r²SCAN run on orthorhombic lithium orthotantalate in Pmn2₁, No. 31, at 2.5 GPa finished: hole effective mass (harmonic mean over directions) = 2.141 m₀
rev-vdW-DF2 run on monoclinic O8 Pb3 Sb2 in C2/m, No. 12, +1.5% biaxial strain parallel to (001) finished: hole effective mass (harmonic mean over directions) = 1.450 m₀, strain energy per atom = 1.222 meV/atom, average of the two in-plane principal stresses (tension taken as positive) = 0.916 GPa
r²SCAN run on rhombohedral As1 Cl6 Li2 Rb1 in R3̄, No. 148 finished: hole effective mass (harmonic mean over directions) = 4.087 m₀
vdW-DF-cx run on rhombohedral potassium hexafluororuthenate(V) in R3̄, No. 148 finished: hole effective mass (harmonic mean over directions) = 5.518 m₀, largest single-site spin moment (m_max) = 1.967 Bohr magnetons
TPSS run on monoclinic Ca1 Ge4 O9 in C2, No. 5, +1% biaxial strain parallel to (010) (remark: doubtful) finished: hole effective mass (harmonic mean over directions) = 7.006 m₀
vdW-DF2 run on AlBNP in C2/m, at 5 GPa finished: hole effective mass (harmonic mean over directions) = 0.950 m₀
vdW-DF run on HfSn2SSe5 in P3m1 finished: hole effective mass (harmonic mean over directions) = 0.557 m₀
GGA-PBEsol run on Bi2Te3O10 in C2/c, -2.25% biaxial strain in the (001) plane, other dimensions held finished: hole effective mass (harmonic mean over directions) = 1.341 m₀, strain energy per atom = 5.100 meV/atom, average of the two in-plane principal stresses (tension taken as positive) = -2.108 GPa
LMBJ run on CaZnCdSO6 in R3 (remark: doubtful) finished: hole effective mass (harmonic mean over directions) = 6.438 m₀
LDA (VWN) run on trigonal silicon diselenide in P3̄m1, No. 164, +0.75% biaxial strain parallel to (0001) finished: hole effective mass (harmonic mean over directions) = 0.363 m₀
GGA-PBEsol run on monoclinic Ag4 Cd2 Ge1 S8 Sn1 in Pm, No. 6, at 1.5 GPa finished: hole effective mass (harmonic mean over directions) = 0.245 m₀
GLLB-SC run on InSiTe3, sheet, -1.5% biaxial strain in its plane (remark: doubtful) finished: hole effective mass (harmonic mean over directions) = 0.333 m₀
GGA-PBEsol run on trigonal Cd4 Mg4 S7 Se1 in P3m1, No. 156, lattice fixed to that of Mg₄Zn₄S₇Se finished: hole effective mass (harmonic mean over directions) = 0.566 m₀
GLLB-SC run on hexagonal Br1 H2 I3 Y2 in P6̄m2, No. 187, P3m1 atomic arrangement with 15% mixed pairs finished: hole effective mass (harmonic mean over directions) = 1.290 m₀
TASK run on InBiSe2 in R3m, +1% uniaxial strain along [1-100] finished: hole effective mass (harmonic mean over directions) = 0.218 m₀
TASK run on tetragonal Cu2 Ga1 In1 S4 in I4̄2m, No. 121, at 1.5 GPa finished: hole effective mass (harmonic mean over directions) = 0.535 m₀